Cs₂SbBrCl₄ (space group I4mm) was studied in HSE06, where its theoretical band gap equals 3.81 eV.
YPtPb (space group P6̄2m) was studied in PBE, where its theoretical band gap equals 0.00 eV.
Cu₂Hg₃S₄ (space group P1̄) was studied in HSE06, where its theoretical band gap equals 0.57 eV.
Within r²SCAN+rVV10, PtSnI₆ (space group R3̄) is found to have a theoretical band gap of 0.23 eV.
Within PBE, K₂MnVCl₆ (space group P2₁/c) is found to have a theoretical band gap of 0.84 eV.
Be₂AsI (space group C2/m) was studied in HSE06, where its theoretical band gap equals 2.42 eV.
Within r2SCAN, In₄GaP₅ (space group C2) is found to have a theoretical band gap of 1.19 eV. Experiment gives Ga0.2In0.8P (alloy, F-43m) a band gap of 1.54 eV (single crystal, 300 K, direct, absorption).
rocksalt BaS was studied in HSE06, where its theoretical band gap equals 3.12 eV. In experiments on it, the band gap is 3.78 eV.